Within SCAN, monoclinic Li3ScB2O6 (P21/c) (element: Li) is found to have a net magnetic moment of the cell with one Li atom removed relative to the pristine cell of 1 μB.